Computed values

vdW-DF-cx gives TaPtGe (P21/m) a near-Fermi-level density of states (DOS, window half-width ≈ 0.2 eV) of 0.397 states/eV per atom.
LDA (VWN) predicts that BaZn2GaGe (I-4m2) (on the lattice of BaAu2GaGe) has a near-Fermi-level density of states (DOS, window half-width ≈ 0.2 eV) of 0.432 states/eV per atom.
optB86b-vdW predicts that ZrTi2Se6 (R-3) has a near-Fermi-level density of states (DOS, window half-width ≈ 0.2 eV) of 0.247 states/eV per atom.
MS0 predicts that tantalum carbide (Cmcm) has a near-Fermi-level density of states (DOS, window half-width ≈ 0.2 eV) of 0.257 states/eV per atom and a ⟨v$_{F}$⟩ of 7.576 10⁵ m/s.
r2SCAN meta-GGA predicts that PdCu$_{2}$Sn$_{2}$ (P$\bar{6}$m2) has a near-Fermi-level density of states (DOS, window half-width ≈ 0.2 eV) of 0.262 states/eV per atom.
AM05 gives Pb$_{5}$Ge$_{3}$Si$_{2}$ (R3m) (fixed Sn$_{5}$Ge$_{3}$Si$_{2}$ cell) (remark: doubtful) a near-Fermi-level density of states (DOS, window half-width ≈ 0.2 eV) of 0.417 states/eV per atom.
OFR2 gives scandium monosilicide (Cmcm) (fixed YSi cell) a near-Fermi-level density of states (DOS, window half-width ≈ 0.2 eV) of 0.593 states/eV per atom and a ⟨v$_{F}$⟩ of 3.839 10⁵ m/s.
WC predicts that Ru4NiPdAl4 (Amm2) (-1.5% uniaxial strain along [001], other dimensions held) has a near-Fermi-level density of states (DOS, window half-width ≈ 0.2 eV) of 1.058 states/eV per atom.